DFT results

According to HSE06 on r2SCAN geometries, a Zn atom (neighbours O at 1.93, 1.96, 2.02 and 2.07 Å; nearest metal In at 2.86 Å; 4.72 Å from the defect) at an O vacancy with one H 2.4 Å away (charge 0; as H on metal; the missing O was bonded to 2 In and 2 Zn; the metals nearest to the vacant site are In at 1.8 Å, In at 2.0 Å, In at 2.5 Å, Zn at 2.5 Å and Zn at 2.8 Å) in amorphous multicomponent oxide with In, Ga and Zn cations in a mole ratio of 5:1:6 (remark: a learned potential made the glass; it may ionize in a larger cell; this form is never the stable one in HSE06) has a s-orbital spin population in the atom's PAW sphere of 0.003 electrons, an atomic p spin population (PAW sphere) of 0.002 electrons and a l = 2 spin population in the atom's PAW augmentation sphere of 0.001 electrons.
At the HSE06 on r2SCAN geometries level, an In atom (neighbours O at 2.05, 2.10, 2.21, 2.25 and 2.26 Å; nearest metal Ga at 3.01 Å; 4.67 Å from the defect) at an O vacancy holding one H (charge 0; as H on metal; the missing O was bonded to 1 In and 3 Zn; nearest metals Zn at 1.9 Å, Zn at 2.1 Å, Zn at 2.3 Å, In at 2.5 Å and Ga at 3.7 Å) in a-InGaZnO4 (cooling rate 270 K/ps) (remark: a learned potential made the glass; the structure isn't a minimum in HSE06; this form is never the stable one in HSE06) shows a s-orbital spin population in the atom's PAW sphere of 0.010 electrons, an atomic p spin population (PAW sphere) of 0.007 electrons and a l = 2 spin population in the atom's PAW augmentation sphere of 0.004 electrons.
According to LAK on r2SCAN geometries, an O atom (neighbours Ga at 1.90 Å (which has 4 O), Zn at 1.99 Å (3 O), Zn at 2.02 Å (4 O), Zn at 2.12 Å (4 O); 3.71 Å from the defect) at an O vacancy holding one H (charge 0; as H on metal; the missing O was bonded to 2 Ga and 1 Zn; nearest metals Ga at 1.7 Å, Ga at 1.9 Å, Zn at 2.3 Å, Zn at 3.0 Å and Zn at 3.3 Å) in amorphous Ga-Zn-O with Ga:Zn = 1:1 (remark: a learned potential made the glass; it may ionize in a larger cell; this form is never the stable one in HSE06) has a s-orbital spin population in the atom's PAW sphere of 0.004 electrons and an atomic p spin population (PAW sphere) of 0.024 electrons.
According to LAK on r2SCAN geometries, a Ga atom (neighbours O at 1.81, 1.90, 1.92 and 2.03 Å; nearest metal Ga at 2.84 Å; 2.18 Å from the defect) at an O vacancy with one H 2.1 Å away (charge 0; as H on metal; the missing O was bonded to 2 Ga; the metals nearest to the vacant site are Ga at 1.2 Å, Ga at 2.2 Å, Ga at 3.2 Å, Ga at 3.5 Å and Ga at 3.5 Å) in amorphous Ga2O3 (remark: a learned potential made the glass; this form is never the stable one in HSE06) has a s-orbital spin population in the atom's PAW sphere of 0.009 electrons, an atomic p spin population (PAW sphere) of 0.014 electrons and a l = 2 spin population in the atom's PAW augmentation sphere of 0.008 electrons.
According to HSE06 on r2SCAN geometries, an H atom (neighbours Ga at 1.70 Å (which has 5 O), Ga at 1.77 Å (5 O); nearest O at 2.20 and 2.30 Å) at an O vacancy with one H 3.7 Å away (charge 0; as H on metal; the missing O was bonded to 3 Ga; the metals nearest to the vacant site are Ga at 1.5 Å, Zn at 2.1 Å, Ga at 2.6 Å, Ga at 3.1 Å and In at 4.0 Å) in amorphous multicomponent oxide with In, Ga and Zn cations in a mole ratio of 1:4:1 (remark: a learned potential made the glass; this form is never the stable one in HSE06) has a s-orbital spin population in the atom's PAW sphere of 0.002 electrons.
According to LAK on r2SCAN geometries, an O atom (neighbours Zn at 1.89 Å (which has 2 O), Zn at 2.00 Å (4 O), Zn at 2.02 Å (4 O), Zn at 2.04 Å (4 O); 3.28 Å from the defect) at an O vacancy holding one H (charge 0; as H on metal; the missing O was bonded to 4 Zn; nearest metals Zn at 1.9 Å, Zn at 2.0 Å, Zn at 2.1 Å, Zn at 2.4 Å and Zn at 3.6 Å) in amorphous Ga-Zn-O with Ga:Zn = 1:5 (remark: a learned potential made the glass; this form is never the stable one in HSE06) has a s-orbital spin population in the atom's PAW sphere of 0.005 electrons and an atomic p spin population (PAW sphere) of 0.050 electrons.